* HfMn3RuRh3 (space group R-3m): r²SCAN volume 14.7 Å³/atom
* Pd3H4 (space group P-43m): r²SCAN density 7.98 g/cm³, energy above competing phases 105 meV/atom, states at Fermi level 0.06 per eV per atom
* Li2B2Se5 (space group C2/c): HSE computed least direct gap 2.71 eV
* Mg3(BO3)F3 (space group P63/m): r2SCAN+rVV10 net moment 0.00 μB/atom
* La2BrCl2 (space group C2/m): r²SCAN density 4.40 g/cm³, energy above competing phases 18 meV/atom, cohesive energy 4.45 eV/atom
* BaAlF5 (space group C2/c): r²SCAN energy of formation -4.03 eV/atom
* PmMg9Cd6Bi11 (space group R3m): r²SCAN energy of formation -0.24 eV/atom
* RbInO2 (space group R-3m): r²SCAN bulk modulus 99 GPa